First-principles data

We ran hybrid DFT (HSE06) on Ca3SeC3 (space group Cmmm) (+0.5% uniaxial strain along [010]) and found that its calculated VBM–CBM gap is 1.0 eV.